{"compound": "wurtzite lithium bromide", "space_group": "P6_3mc", "system": "(21-30) facet", "method": "r2SCAN", "surface energy σ [J/m2]": 0.21}
{"compound": "Hf2O", "space_group": "Pnnm", "system": "(120) facet", "method": "r2SCAN", "surface energy σ [J/m2]": 1.93}
{"compound": "Li5Sn2", "space_group": "R-3m", "system": "(0001) surface", "method": "r2SCAN+rVV10", "surface energy σ [J/m2]": 0.64}
{"compound": "Tb4TeS3", "space_group": "P63/mmc", "system": "(10-11) surface", "method": "r2SCAN+rVV10", "surface energy σ [J/m2]": 1.17}
{"compound": "HoRu2B2", "space_group": "Fddd", "system": "(110) surface", "method": "r2SCAN", "surface energy σ [J/m2]": 2.13}
{"compound": "In2Sn", "space_group": "C2/m", "system": "(10-1) facet", "method": "r2SCAN+rVV10", "remark": "perhaps lowered by a distortion", "surface energy σ [J/m2]": 0.52}
{"compound": "TiO2-II", "space_group": "Pbcn", "system": "(010) surface", "experiment": "TiO2 (rutile, P42/mnm): mean surface energy = 2.2 J/m² (anhydrous surface)", "method": "r2SCAN", "surface energy σ [J/m2]": 1.11}
{"compound": "magnesium metavanadate", "space_group": "P-1", "system": "(120) facet", "method": "r2SCAN", "remark": "perhaps lowered by a distortion", "surface energy σ [J/m2]": 0.66}
{"compound": "CaZn5", "space_group": "P6/mmm", "system": "(21-31) facet", "method": "r2SCAN", "surface energy σ [J/m2]": 1.08}
{"compound": "MgGa2SiN4", "space_group": "I-42m", "system": "(112) facet", "method": "r2SCAN+rVV10", "remark": "may be polar", "surface energy σ [J/m2]": 2.99}
{"compound": "Hf7TiO16", "space_group": "P1", "system": "(010) surface", "method": "r2SCAN", "surface energy σ [J/m2]": 1.36}
{"compound": "P2Te3O11", "space_group": "P2_1/c", "system": "(010) facet", "method": "r2SCAN", "surface energy σ [J/m2]": 0.59}
{"compound": "ZnMoO2", "space_group": "R-3m", "system": "(01-15) facet", "method": "r2SCAN", "remark": "perhaps lowered by a distortion", "surface energy σ [J/m2]": 0.37}
{"compound": "SbP2O7", "space_group": "P2_1/c", "system": "(100) facet", "method": "r2SCAN", "remark": "perhaps lowered by a distortion", "surface energy σ [J/m2]": 0.88}
{"compound": "paraelectric strontium bismuth niobate", "system": "(105) facet", "method": "r2SCAN", "remark": "perhaps lowered by a distortion", "surface energy σ [J/m2]": 1.11}
{"compound": "NaIn2Ga", "space_group": "P4/mmm", "system": "(102) surface", "method": "r2SCAN+rVV10", "surface energy σ [J/m2]": 0.49}
{"compound": "Ge2TeS", "space_group": "P21/m", "system": "(110) surface", "method": "r2SCAN+rVV10", "surface energy σ [J/m2]": 0.44}
{"compound": "ordered LiMg0.25Hg0.75", "space_group": "Immm", "system": "(100) facet", "method": "r2SCAN", "surface energy σ [J/m2]": 0.63}
{"compound": "La2Fe2Te5", "space_group": "Cmc2_1", "system": "(010) facet", "method": "r2SCAN", "surface energy σ [J/m2]": 0.29}
{"compound": "AuPb", "space_group": "P6_3/mmc", "system": "(10-11) facet", "method": "r2SCAN", "surface energy σ [J/m2]": 0.54}
{"compound": "Ag2MgSiS4", "space_group": "I-42m", "system": "(001) surface", "method": "r2SCAN+rVV10", "remark": "may be polar", "surface energy σ [J/m2]": 1.33}
{"compound": "ZnTaO3", "space_group": "P-31m", "system": "(10-11) facet", "method": "r2SCAN", "surface energy σ [J/m2]": 0.56}
{"compound": "V3BO6", "space_group": "Pnma", "system": "(210) surface", "method": "r2SCAN", "surface energy σ [J/m2]": 1.43}
{"compound": "Mn3FeGe2", "space_group": "Ibam", "system": "(011) facet", "method": "r2SCAN", "surface energy σ [J/m2]": 1.21}